When the band of the antisymmetric Si-O stretch of O bonded to two Si (one mode per cell) at the reacting site after the step O-H* + SiMe3(NMe2) → O-SiMe3* + HNMe2 on low-cristobalite SiO2(101) (single-silanol coverage: 4.9 nm⁻²) (lateral cell size 1.6 nm²) is calculated with r2SCAN+rVV10 (remark: the product may have lower forms), the bond length averaged over the stretching bonds is 1.626 Å and the k∥ (Cartesian, interatomic, along the bond) is 25.6 eV/Å².
We ran rev-vdW-DF2 on the band of the Si-O stretch of O bonded to two Ga and Si (one mode per cell) at the reacting site after the step SiMe3(NMe2) → SiMe3* + NMe2* on pristine β-Ga2O3(010) (lateral cell size 1.4 nm²) (remark: the product may have lower forms) and found that its bond length averaged over the stretching bonds is 1.714 Å.
We ran r2SCAN+rVV10 on the band of the O-H stretch of OH bonded to Al and Hf (one mode per cell) at the reacting site after the step O-H* + AlMe3 → O-AlMe2* + CH4 on hydroxylated monoclinic HfO2(-111) slab carrying 2.3 bridging and 2.3 terminal OH groups per square nanometer (lateral cell size 1.3 nm²) (remark: the product may have lower forms) and found that its bond length averaged over the stretching bonds is 0.965 Å and its k∥ (Cartesian, interatomic, along the bond) is 47.7 eV/Å².
When the band of the Cu-O stretch of O bonded to C and Cu (mixed with the skeletal bend at C bonded to two C and O; one mode per cell) at the reacting site after the step Cu(acac)2 → Cu(acac)* + acac* on bare (0001)-oriented Ru (lateral cell size 1.0 nm²) is calculated with r2SCAN+rVV10 (remark: the product may have lower forms), the bond length averaged over the stretching bonds is 1.901 Å, the k∥ (Cartesian, interatomic, along the bond) is 6.6 eV/Å² and the proportion of the band due to the named motion is 22 %.
When the band of the Mo-Cl stretch of Cl bonded to Mo (3 modes per cell) at the reacting site after the step O-H* + MoCl5 → O-MoCl4* + HCl on hydroxylated α-Al2O3(0001), with 15.3 bridging OH per nm² (1.4 nm² cell) is calculated with r2SCAN+rVV10 (remark: the product may have lower forms), the bond length averaged over the stretching bonds is 2.336 Å and the k∥ (Cartesian, interatomic, along the bond) is 9.6 eV/Å².
We ran r2SCAN+rVV10 on the band of the C-O stretch of O bonded to C and two W (one mode per cell) at the reacting site after the step Ru(dmbd)(CO)3 → Ru(dmbd)(CO)2* + CO* (dmbd = 2,3-dimethylbutadiene) on bare W(110) (1.1 nm² cell) (remark: the product may have lower forms) and found that its bond length averaged over the stretching bonds is 1.362 Å, its k∥ (Cartesian, interatomic, along the bond) is 24.5 eV/Å² and its proportion of the band due to the named motion is 77 %.
When the band of the antisymmetric C-H stretch of CH3 bonded to C (mixed with the symmetric C-H stretch of CH2 bonded to C and Ir; 2 modes per cell) at the reacting site before the step Et* + H* → C2H6 (earlier: C2H6 dissociates at a bond to H) on bare (111)-oriented Ir (lateral cell size 1.0 nm²) is calculated with r2SCAN+rVV10, the bond length averaged over the stretching bonds is 1.099 Å, the k∥ (Cartesian, interatomic, along the bond) is 28.1 eV/Å² and the proportion of the band due to the named motion is 78 %.
When the band of the antisymmetric Al-N stretch of N bonded to two Al and two C (mixed with the skeletal bend at N bonded to two Al and two C; one mode per cell) at the reacting site before the step SiMe3* → SiMe2* + Me* (earlier: SiMe3(NMe2) dissociates at its bond to NMe2) on bare (111)-oriented Al (lateral cell size 1.1 nm²) is calculated with PBEsol, the bond length averaged over the stretching bonds is 2.047 Å.
We ran rev-vdW-DF2 on the band of the Si-H stretch of SiH bonded to three Si (the lower in wavenumber of 2 such; one mode per cell) at the reacting site after the step Si-H* + Mo(NtBu)2(NMe2)2 → Si-Mo(NtBu)2(NMe2)* + HNMe2 on 2×1-reconstructed (100) face of silicon with one hydrogen atom chemisorbed on every dimer atom (lateral cell size 1.2 nm²) (remark: the product may have lower forms) and found that its bond length averaged over the stretching bonds is 1.509 Å.
We ran r2SCAN+rVV10 on the band of the Si-O stretch of OH bonded to Si (the higher in wavenumber of 2 such; one mode per cell) at the reacting site before the step O-H* + Hf(NMe2)4 → O-Hf(NMe2)3* + HNMe2 on 4H-SiC(0001) passivated with one OH group per surface silicon (lateral cell size 1.0 nm²) (remark: an idealized termination) and found that its bond length averaged over the stretching bonds is 1.654 Å and its k∥ (Cartesian, interatomic, along the bond) is 23.4 eV/Å².
We ran PBEsol on the band of the In-O stretch of OH bonded to Ga and In (mixed with the skeletal bend at OH bonded to Ga and In; skeletal bend at Mo bonded to Cl and four O; one mode per cell) at the reacting site before the step O-MoO2Cl* + H2O → O-MoO2(OH)* + HCl (earlier: MoO2Cl2 binds at O-H and loses Cl as HCl) on amorphous InGaZnO4 surface model (OH coverage = 6.9 nm⁻²) (lateral cell size 1.2 nm²) (remark: one small patch, and a learned potential made the glass) and found that its bond length averaged over the stretching bonds is 2.173 Å.
When the band of the C-H stretch of CH3 bonded to two Rh (the higher in wavenumber of 2 such; one mode per cell) at the reacting site after the step AlMe3 → AlMe2* + Me* on bare Rh(111) (1.0 nm² cell) is calculated with PBEsol (remark: the product may have lower forms), the bond length averaged over the stretching bonds is 1.107 Å.
We ran PBEsol on the band of the Al-O stretch of OH bonded to Al (mixed with the motion of the slab's own bonds; the lower in wavenumber of 2 such; 8 modes per cell) on OH/H2O-terminated AlN(0001) (3:1 ratio, all surface Al atoms capped) (lateral cell size 1.0 nm²) (remark: the slab has an unscreened polarization field) and found that its bond length averaged over the stretching bonds is 1.777 Å.
We ran r2SCAN+rVV10 on the band of the Si-F stretch of F bonded to Si (one mode per cell) at the reacting site before the step F* + SiF3* → SiF4 (earlier: SiF4 dissociates at its bond to F) on bare (110)-oriented Mo (lateral cell size 1.1 nm²) and found that its bond length averaged over the stretching bonds is 1.587 Å and its k∥ (Cartesian, interatomic, along the bond) is 31.1 eV/Å².
We ran r2SCAN+rVV10 on the band of the Mo-Cl stretch of Cl bonded to Mo (mixed with the skeletal bend at Mo bonded to Cl, Ge and two O; one mode per cell) at the reacting site after the step Ge-H* + MoO2Cl2 → Ge-MoO2Cl* + HCl on H-passivated Ge(111) surface with one H bonded to each top-layer Ge (lateral cell size 1.2 nm²) (remark: the product may have lower forms) and found that its bond length averaged over the stretching bonds is 2.259 Å and its k∥ (Cartesian, interatomic, along the bond) is 16.0 eV/Å².